- wurtzite indium monophosphide, +1.5% shear strain between [11-20] and [0001]: GGA-PBEsol strain energy per atom 0.466 meV atom⁻¹, σ_shear 0.400 GPa
- Rh7Ga in Fm-3m, +1.6% uniaxial strain along [001]: PET-MAD-S 1.6 (machine-learned potential) strain energy per atom 2.452 meV atom⁻¹, applied uniaxial stress (σ > 0 for tension) 3.622 GPa
- Na2PdH6 in Fm-3m, +1% uniaxial strain along [001]: PET-MAD-S 1.6 (machine-learned potential) strain energy per atom 0.155 meV atom⁻¹, applied uniaxial stress (σ > 0 for tension) 0.456 GPa
- ScGaAl2N4 in P3m1, -1% uniaxial strain along [0001]: SCAN strain energy per atom 0.952 meV atom⁻¹, applied uniaxial stress (σ > 0 for tension) -2.654 GPa
- NaBrF2 in P63/mmc, -1% uniaxial strain along [0001]: rSCAN strain energy per atom 0.440 meV atom⁻¹, applied uniaxial stress (σ > 0 for tension) -0.544 GPa
- 15R-zinc monosulfide in R3m, -1.5% uniaxial strain along [1-100]: Stillinger-Weber (force field) strain energy per atom 0.932 meV atom⁻¹, applied uniaxial stress (σ > 0 for tension) -1.042 GPa
- Pb5S2Se2Te in R3m, -1% uniaxial strain along [0001]: r²SCAN strain energy per atom 0.447 meV atom⁻¹, applied uniaxial stress (σ > 0 for tension) -0.481 GPa
- L10 AuCu in P4/mmm, -2% uniaxial strain along [100]: rMS-RPBEl (remark: doubtful) strain energy per atom 2.697 meV atom⁻¹
- In2ZrF6 in C2/m, -2% uniaxial strain along [100]: PET-MAD-S 1.6 (machine-learned potential) strain energy per atom 0.917 meV atom⁻¹, applied uniaxial stress (σ > 0 for tension) -0.760 GPa
- Cd5S3Te2 in I-4m2, -0.75% uniaxial strain along [001]: optB88-vdW strain energy per atom 0.109 meV atom⁻¹, applied uniaxial stress (σ > 0 for tension) -0.147 GPa
- GeSiO4 in I41md, +2% uniaxial strain along [110], other dimensions held: GGA-PBEsol strain energy per atom 3.522 meV atom⁻¹, applied uniaxial stress (σ > 0 for tension) 6.424 GPa
- Ga2B4As3Sb3 in P3m1, +1% biaxial strain in the (0001) plane: GGA-PBEsol strain energy per atom 2.512 meV atom⁻¹, average in-plane normal stress (+ tensile, − compressive) 2.121 GPa
- Mg6TiO8 in Fm-3m, +1.5% uniaxial strain along [001], other dimensions held: r²SCAN strain energy per atom 1.735 meV atom⁻¹, applied uniaxial stress (σ > 0 for tension) 3.617 GPa
- Pb2Sn2SSe3 in Pmm2, -0.75% uniaxial strain along [010]: WC strain energy per atom 0.678 meV atom⁻¹, applied uniaxial stress (σ > 0 for tension) -1.119 GPa
- Ag2ZnSiO4 in Pc, +3% biaxial strain in the (001) plane: r²SCAN strain energy per atom 7.872 meV atom⁻¹, average in-plane normal stress (+ tensile, − compressive) 3.235 GPa
- LuMgNO in P4/mmm, +1% biaxial strain in the (110) plane: GGA-PBEsol strain energy per atom 2.795 meV atom⁻¹, average in-plane normal stress (+ tensile, − compressive) 3.716 GPa
- In4SeS3 in Cm, +1% biaxial strain in the (100) plane: rVV10 strain energy per atom 1.317 meV atom⁻¹, average in-plane normal stress (+ tensile, − compressive) 0.725 GPa
- hafnium zirconate in Pmn21, +3% uniaxial strain along [100], other dimensions held: PET-OMAD-S (machine-learned potential) strain energy per atom 8.373 meV atom⁻¹, applied uniaxial stress (σ > 0 for tension) 8.747 GPa
- ε-indium(II) selenide in P-6m2, -1% uniaxial strain along [0001]: PET-MAD-S 1.6+D3(BJ) (machine-learned potential) strain energy per atom 0.320 meV atom⁻¹, applied uniaxial stress (σ > 0 for tension) -0.365 GPa
- CuAgHgSnSe2Te2 in C2, -0.8% biaxial strain in the (010) plane: PET-OMat-S (machine-learned potential) strain energy per atom 0.462 meV atom⁻¹, average in-plane normal stress (+ tensile, − compressive) -0.318 GPa
- Al3PAs2 in I-4m2, +2% biaxial strain in the (001) plane: r²SCAN strain energy per atom 6.694 meV atom⁻¹, average in-plane normal stress (+ tensile, − compressive) 2.386 GPa
- TaWMo4 in Cmmm, -3% biaxial strain in the (010) plane: EAM (force field) strain energy per atom 41.11 meV atom⁻¹, average in-plane normal stress (+ tensile, − compressive) -13.52 GPa
- GaCl in C2/m, +2.4% shear strain between [100] and [010]: rVV10 (remark: doubtful: it relaxed to a cell whose proportions differ from the given one's by over 8%) strain energy per atom 0.532 meV atom⁻¹, σ_shear 0.259 GPa
- CuCdGaS3 in Cm, +3% biaxial strain in the (001) plane: PET-OMAD-S (machine-learned potential) strain energy per atom 9.747 meV atom⁻¹, average in-plane normal stress (+ tensile, − compressive) 2.536 GPa
- B2AsN in P-4m2, +1% biaxial strain in the (001) plane: GFN1-xTB (tight binding) strain energy per atom 2.520 meV atom⁻¹, average in-plane normal stress (+ tensile, − compressive) 4.188 GPa
- Cs5AgCl4 in I4/mmm, -0.8% uniaxial strain along [001]: PBEsol+D3(BJ) strain energy per atom 0.373 meV atom⁻¹, applied uniaxial stress (σ > 0 for tension) -0.323 GPa
- Zn5SSe4 in R3m, -2.4% biaxial strain in the (11-20) plane: r²SCAN strain energy per atom 10.32 meV atom⁻¹, average in-plane normal stress (+ tensile, − compressive) -3.155 GPa
- LiNbO3-type zinc metatitanate, -3% biaxial strain in the (0001) plane: MACE-MPA-0 (machine-learned potential) strain energy per atom 21.47 meV atom⁻¹, average in-plane normal stress (+ tensile, − compressive) -10.97 GPa
- CsSnGaF6 in P1, -2.4% uniaxial strain along [001]: LDA strain energy per atom 0.390 meV atom⁻¹, applied uniaxial stress (σ > 0 for tension) -0.295 GPa
- AlB2N3 in Cm, +1% biaxial strain in the (001) plane: rev-vdW-DF2 strain energy per atom 2.691 meV atom⁻¹, average in-plane normal stress (+ tensile, − compressive) 5.014 GPa
- antiperovskite Sr3SnO in Pm-3m, +1.6% uniaxial strain along [001], other dimensions held: GGA-PBEsol strain energy per atom 1.941 meV atom⁻¹, applied uniaxial stress (σ > 0 for tension) 1.436 GPa
- BaSr2ZrAl2O9 in P-3m1, -0.5% biaxial strain in the (0001) plane: PET-OMat-S (machine-learned potential) strain energy per atom 0.531 meV atom⁻¹, average in-plane normal stress (+ tensile, − compressive) -1.349 GPa